formula & space group & method & remark & excess enthalpy over a mechanical mixture of P-1 Li2CuW2O8 and P-1 Na2CuW2O8 [meV/atom] \\
\hline
NaLiCuW2O8 & P1 & DFT (r2SCAN) & doubtful: it includes the strain energy of another functional's geometry & 6.826 \\